We ran CCSD(T)//PBE0-D3(BJ) on the gas-phase reaction HfH(NMe2)3 → HfH(NMe2)2 + NMe2 (remark: not checked against measurements) and found that its bond dissociation enthalpy at 298 K is 420.7 kJ/mol.

We ran r2SCAN-D4//PBE0-D3(BJ) on the gas-phase reaction V(NtBu)(NEtMe)3 → V(NtBu)(NEtMe)2 + NEtMe (remark: not checked against measurements) and found that its bond dissociation enthalpy at 298 K is 287.3 kJ/mol.

When the gas-phase reaction BeBr2 → BeBr + Br is calculated with PBE0-D3(BJ) (remark: not checked against measurements), the bond dissociation enthalpy at 298 K is 458.1 kJ/mol and the reaction entropy at 298 K and 1 bar is 130 J/(mol K).

When the gas-phase reaction ZnMe(OPh) → ZnMe + OPh is calculated with ωB97M-V//PBE0-D3(BJ) (remark: not checked against measurements), the bond dissociation enthalpy at 298 K is 310.1 kJ/mol, the Gibbs energy of reaction at 298 K and 1 bar is 264 kJ/mol, the Gibbs energy of reaction at 500 K and 1 bar is 230 kJ/mol and the Gibbs energy of reaction at 700 K and 1 bar is 196 kJ/mol.

When the gas-phase reaction Cu(OH) → Cu + OH is calculated with PBE0-D3(BJ) (remark: not checked against measurements), the bond dissociation enthalpy at 298 K is 290.5 kJ/mol and the reaction entropy at 298 K and 1 bar is 105 J/(mol K).

We ran CCSD(T)//PBE0-D3(BJ) on the gas-phase reaction Ti(OMe)4(PH3) → Ti(OMe)4 + PH3 (remark: not checked against measurements; a ligand is only loosely held) and found that its bond dissociation enthalpy at 298 K is 11.0 kJ/mol.

We ran ωB97M-V//PBE0-D3(BJ) on the gas-phase reaction Se(tBu)Cl → SeCl + tBu and found that its bond dissociation enthalpy at 298 K is 246.0 kJ/mol, its Gibbs energy of reaction at 298 K and 1 bar is 193 kJ/mol, its Gibbs energy of reaction at 500 K and 1 bar is 156 kJ/mol and its Gibbs energy of reaction at 700 K and 1 bar is 120 kJ/mol.

When the gas-phase reaction Mn(CF3)(CO)5 → Mn(CO)5 + CF3 is calculated with ωB97M-V//PBE0-D3(BJ), the bond dissociation enthalpy at 298 K is 258.2 kJ/mol, the Gibbs energy of reaction at 298 K and 1 bar is 207 kJ/mol, the Gibbs energy of reaction at 500 K and 1 bar is 172 kJ/mol and the Gibbs energy of reaction at 700 K and 1 bar is 137 kJ/mol.

We ran ωB97M-V//PBE0-D3(BJ) on the gas-phase reaction TaCl4Br → TaCl4 + Br and found that its bond dissociation enthalpy at 298 K is 262.2 kJ/mol, its Gibbs energy of reaction at 298 K and 1 bar is 221 kJ/mol, its Gibbs energy of reaction at 500 K and 1 bar is 192 kJ/mol and its Gibbs energy of reaction at 700 K and 1 bar is 165 kJ/mol.

We ran CCSD(T)//PBE0-D3(BJ) on the gas-phase reaction Si(OiPr)4 → Si(OiPr)3 + OiPr (remark: not checked against measurements) and found that its bond dissociation enthalpy at 298 K is 540.3 kJ/mol.

We ran ωB97M(2)//PBE0-D3(BJ) on the gas-phase reaction LuBr3 → LuBr2 + Br (remark: not checked against measurements) and found that its bond dissociation enthalpy at 298 K is 432.0 kJ/mol.

We ran CCSD(T)//PBE0-D3(BJ) on the gas-phase reaction MgCp(NMe2) → MgCp + NMe2 (remark: not checked against measurements) and found that its bond dissociation enthalpy at 298 K is 286.6 kJ/mol.